## Nb2MoZn (P4/mmm), -2.25% uniaxial strain along [110], other dimensions held
PET-OMat-S (machine-learned potential) results
strain energy: 7.453 meV atom⁻¹
uniaxial stress (+ tensile, − compressive): -6.460 GPa

## Hg4Se3Te (R3m), +1.2% biaxial strain in the (11-20) plane
Stillinger-Weber (force field) results
strain energy: 1.911 meV atom⁻¹
mean in-plane stress (negative in compression): 0.859 GPa